Calculated properties

r2SCAN predicts that AlGa2N2As in #8 has a DOS near EF (about ±0.2 eV) of 0.023 states/eV per atom, an isotropic shear modulus μ (Hill approximation) of 81.73 GPa, a VRH-averaged elastic modulus E of 204.6 GPa, a Poisson's ratio (Hill) of 0.252, an empirical Vickers hardness estimate of 12.34 GPa and a longitudinal sound velocity vl (polycrystalline) of 6.834 km/s.